First-principles data

| compound | system | method | remark | ΔE_FS of a substitutional solute, bulk RuAl site to RuAl fracture surface (negative if bound) [eV] |
|---|---|---|---|---|
| Si substituting for Ru at the metastable form of the coincidence interface of RuAl(110) with O-terminated α-quartz SiO2(0001) | one solute atom per 1.26 nm², matched at 10:6 surface cells, rotated by 0°, SiO2 strained by 1.1% and -1% | DFT-r2SCAN | not checked against measurements; an idealized interface, with no sites tried inside the SiO2; the partner has distorted; the clean interface may be only metastable; may not be fully relaxed; the host has moments that may be an artifact; the interface was relaxed in a higher electronic state; the conductor would break within itself first; the fracture surfaces are metastable; the bare oxygen-rich face may have a lower form | -2.96 |